Calculations on an O atom (bonded to 1 Ga and 2 Zn; 2.87 Å from the defect) at an O vacancy holding one H (charge -1; as H on metal; the missing O was bonded to 1 In and 2 Zn; nearest metals Zn at 1.8 Å, In at 2.1 Å, Zn at 2.8 Å, Zn at 2.8 Å and Zn at 3.0 Å) in amorphous indium gallium zinc oxide with an atomic ratio of In:Ga:Zn = 1:3:6 with HSE06 on r2SCAN geometries (remark: such values missed their lab check; a learned potential made the glass; it may ionize in a larger cell; metals trap two of the electrons, and in HSE06 such forms are almost never as stable as charge +1) yield a ¹⁷O NMR quadrupolar coupling parameter C_Q of 5.62 MHz.
With r2SCAN with semicore states, we obtain for an O atom (bonded to 2 In and 1 Zn at 1.91 to 2.13 Å) in amorphous InGaZnO4 of low density (5.24 g/cm³) (defect-free, quenched sample 8) (remark: such values missed their lab check; a learned potential made the glass) a ¹⁷O NMR quadrupolar coupling parameter C_Q of 2.58 MHz.
Calculations on an O atom (bonded to 1 In and 3 Zn; 3.22 Å from the defect) at an O vacancy (charge 0; the missing O was bonded to 2 In and 2 Zn; nearest metals Zn at 1.6 Å, Zn at 1.7 Å, In at 1.9 Å, In at 2.6 Å and Ga at 3.4 Å) in amorphous indium gallium zinc oxide with an atomic ratio of In:Ga:Zn = 2:1:2 with HSE06 on r2SCAN geometries (remark: such values missed their lab check; a learned potential made the glass) yield a ¹⁷O NMR quadrupolar coupling parameter C_Q of 1.48 MHz.
Calculations on an O atom (bonded to 1 In and 2 Ga; 2.53 Å from the defect) at interstitial H (charge +1; as a hydroxyl; nearest metals Zn at 2.4 Å, Ga at 2.4 Å, In at 2.7 Å, Zn at 3.1 Å and In at 3.1 Å) in amorphous In-Ga-Zn oxide (In:Ga:Zn = 1:3:2) with r²SCAN (remark: such values missed their lab check; a learned potential made the glass) yield a ¹⁷O NMR quadrupolar coupling parameter C_Q of 4.53 MHz and an asymmetry parameter of the nuclear quadrupole interaction of 0.23.
Calculations on an O atom (bonded to 2 In, 1 Ga and 1 Zn; 2.86 Å from the defect) at an O vacancy holding two H (charge +2; as one H on metal and a hydroxyl; the missing O was bonded to 1 In, 1 Ga and 2 Zn; nearest metals Ga at 1.8 Å, Zn at 2.1 Å, In at 2.5 Å, Zn at 2.9 Å and Zn at 3.5 Å) in amorphous indium gallium zinc oxide with an atomic ratio of In:Ga:Zn = 4:2:3 with r²SCAN (remark: such values missed their lab check; a learned potential made the glass; the sign means little, as η is near 1) yield a ¹⁷O NMR quadrupolar coupling parameter C_Q of 2.92 MHz and an asymmetry parameter of the nuclear quadrupole interaction of 0.91.
Calculations on an O atom (bonded to 2 In and 2 Zn; 3.46 Å from the defect) at an O vacancy (charge +2; the missing O was bonded to 4 Zn; nearest metals Zn at 2.4 Å, Zn at 2.5 Å, Zn at 2.6 Å, Zn at 2.6 Å and Zn at 3.3 Å) in amorphous indium zinc oxide with an atomic In:Zn ratio of 1:3 with HSE06 on r2SCAN geometries (remark: such values missed their lab check; a learned potential made the glass; includes a lasting rearrangement of the glass) yield a ¹⁷O NMR quadrupolar coupling parameter C_Q of -2.09 MHz.
Calculations on an O atom (bonded to 1 In and 2 Ga; 3.46 Å from the defect) at an O vacancy (charge +2; the missing O was bonded to 1 In and 2 Ga; nearest metals Ga at 1.7 Å, Ga at 1.8 Å, In at 2.1 Å, Ga at 3.0 Å and Ga at 3.2 Å) in amorphous In-Ga oxide (In:Ga = 1:1) with r²SCAN (remark: such values missed their lab check; a learned potential made the glass) yield a ¹⁷O NMR quadrupolar coupling parameter C_Q of 5.55 MHz and an asymmetry parameter of the nuclear quadrupole interaction of 0.45.
Calculations on an O atom (neighbours Ga at 1.91 Å (which has 5 O), Ga at 1.93 Å (4 O), In at 2.21 Å (6 O), In at 2.35 Å (5 O); 2.06 Å from the defect) at an O vacancy (charge +2; the missing O was bonded to 1 In and 2 Ga; nearest metals In at 1.9 Å, Ga at 2.0 Å, Ga at 2.1 Å, In at 3.3 Å and In at 3.4 Å) in amorphous indium gallium oxide with an atomic In:Ga ratio of 1:2 with r²SCAN (remark: such values missed their lab check; a learned potential made the glass; includes a lasting rearrangement of the glass) yield a ¹⁷O NMR quadrupolar coupling parameter C_Q of -3.07 MHz and an asymmetry parameter of the nuclear quadrupole interaction of 0.74.
With r2SCAN with semicore states, we obtain for an O atom (bonded to 4 Zn at 1.95 to 2.10 Å) in amorphous indium gallium zinc oxide with an atomic ratio of In:Ga:Zn = 5:1:6 (quenched, defect-free, sample ID 3) (remark: such values missed their lab check; a learned potential made the glass) a ¹⁷O NMR quadrupolar coupling parameter C_Q of 1.37 MHz.
Calculations on an O atom (bonded to 4 Ga; to 3 Ga without the defect; 2.64 Å from the defect) at an O vacancy holding one H (charge -1; as H on metal; the missing O was bonded to 3 Ga; nearest metals Ga at 1.5 Å, Ga at 1.6 Å, Ga at 2.1 Å, Ga at 2.7 Å and Ga at 3.4 Å) in amorphous indium gallium zinc oxide with an atomic ratio of In:Ga:Zn = 1:4:1 with HSE06 on r2SCAN geometries (remark: such values missed their lab check; a learned potential made the glass; metals trap two of the electrons, and in HSE06 such forms are almost never as stable as charge +1) yield a ¹⁷O NMR quadrupolar coupling parameter C_Q of 2.51 MHz.
With LAK on r2SCAN geometries, we obtain for an O atom (bonded to 3 Ga; 2.53 Å from the defect) at an O vacancy (charge 0; the missing O was bonded to 3 Ga; nearest metals Ga at 1.5 Å, Ga at 1.6 Å, Ga at 2.3 Å, In at 3.1 Å and Ga at 3.4 Å) in amorphous indium gallium oxide with an atomic In:Ga ratio of 1:5 (remark: such values missed their lab check; a learned potential made the glass) a ¹⁷O NMR quadrupolar coupling parameter C_Q of 5.86 MHz.
Calculations on an O atom (bonded to 1 In, 1 Ga and 2 Zn; 3.06 Å from the defect) at an O vacancy (charge +2; the missing O was bonded to 1 In, 2 Ga and 1 Zn; nearest metals Ga at 2.1 Å, Ga at 2.2 Å, In at 2.7 Å, Ga at 3.0 Å and Zn at 3.1 Å) in amorphous indium gallium zinc oxide with an atomic ratio of In:Ga:Zn = 2:1:1 with r²SCAN (remark: such values missed their lab check; a learned potential made the glass; includes a lasting rearrangement of the glass) yield a ¹⁷O NMR quadrupolar coupling parameter C_Q of -3.24 MHz and an asymmetry parameter of the nuclear quadrupole interaction of 0.08.
Calculations on an O atom (bonded to 1 In and 2 Ga at 1.85 to 2.28 Å) in amorphous indium gallium zinc oxide with an atomic ratio of In:Ga:Zn = 2:2:1 (quenched, defect-free, sample ID 7) with r²SCAN (remark: such values missed their lab check; a learned potential made the glass) yield a ¹⁷O NMR quadrupolar coupling parameter C_Q of 5.96 MHz and an asymmetry parameter of the nuclear quadrupole interaction of 0.30.
With HSE06 on r2SCAN geometries, we obtain for an O atom (neighbours Ga at 1.86 Å (which has 4 O), Zn at 1.91 Å (4 O), Zn at 1.93 Å (4 O); 2.41 Å from the defect) at interstitial H (charge -1; as H on metal; nearest metals Zn at 1.6 Å, Zn at 1.6 Å, Zn at 2.6 Å, Zn at 2.8 Å and Zn at 3.5 Å) in amorphous gallium zinc oxide with an atomic Ga:Zn ratio of 1:2 (remark: such values missed their lab check; a learned potential made the glass; usually not the lowest form at this charge; includes a lasting rearrangement of the glass) a ¹⁷O NMR quadrupolar coupling parameter C_Q of 6.18 MHz and an asymmetry parameter of the nuclear quadrupole interaction of 0.35.
With r²SCAN, we obtain for an O atom (bonded to 2 Ga and 2 Zn; 2.89 Å from the defect) at an O vacancy holding one H (charge -1; as H on metal; the missing O was bonded to 2 Ga and 2 Zn; nearest metals Zn at 1.9 Å, Ga at 2.1 Å, Ga at 2.1 Å, Zn at 2.2 Å and Zn at 3.2 Å) in amorphous gallium zinc oxide with an atomic Ga:Zn ratio of 1:1 (remark: such values missed their lab check; a learned potential made the glass; metals trap two of the electrons, and in HSE06 such forms are almost never as stable as charge +1; the sign means little, as η is near 1) a ¹⁷O NMR quadrupolar coupling parameter C_Q of -3.25 MHz and an asymmetry parameter of the nuclear quadrupole interaction of 0.98.
With r2SCAN with semicore states, we obtain for an O atom (bonded to 3 Ga at 1.84 to 1.94 Å) (the 3rd highest in coupling of 3 such) in amorphous gallium zinc oxide with an atomic Ga:Zn ratio of 5:1 (quenched, defect-free, sample ID 1) (remark: such values missed their lab check; a learned potential made the glass) a ¹⁷O NMR quadrupolar coupling parameter C_Q of 5.80 MHz.